First-principles data

## Mg<sub>2</sub>ScZn<sub>9</sub> in C2/m, Va<sub>Mg</sub><sup>0</sup> center, 36-site supercell
DFT (LDA) results
DOS within ~0.4 eV of E<sub>F</sub>: 0.368 states/eV per atom

## TiHf<sub>2</sub>NbC<sub>4</sub> in R3m
PET-OMAD-S (machine-learned potential) results
elastic stiffness coefficient c<sub>44</sub>: 192.4 GPa
Voigt-Reuss-Hill Poisson ratio ν<sub>VRH</sub>: 0.217
polycrystalline P-wave velocity: 6.873 km s⁻¹
v<sub>t</sub> (polycrystal): 4.133 km s⁻¹
Debye temperature from elastic wave velocities: 606.0 K

## Sr<sub>2</sub>CdO<sub>3</sub> in Immm, Va<sub>O</sub><sup>0</sup> center (site 2 of 2), 30-atom cell, chemical potentials of the pure elements
DFT-r2SCAN results
ΔE<sub>f</sub>: 4.86 eV

## MgHfIr<sub>2</sub> in P4/mmm
HISS results
computed band-gap energy: 0.00 eV

## MgRuNiGa in F-43m, (110) surface, 4.2 Å film
HISS results
vacuum work function: 3.78 eV

## calcite-type TiBO<sub>3</sub>, Mn<sub>Ti</sub> center, site fraction 1/8
OFR2 results
remark: doubtful: it includes the strain energy of another functional's geometry
substitution energy E<sub>sub</sub>: 1.65 eV

## SrMg<sub>9</sub>Y<sub>2</sub> in C2/m, Cd<sub>Mg</sub> center (site 2 of 3), site fraction 1/27
optB88-vdW results
remark: doubtful: it includes the strain energy of another functional's geometry
substitution energy E<sub>sub</sub>: -0.32 eV

## (11-20)-oriented YZrB<sub>4</sub> surface in P6/mmm, 6.4 Å thick
DFT-r2SCAN results
DOS within ~0.2 eV of E<sub>F</sub>: 0.504 states/eV per atom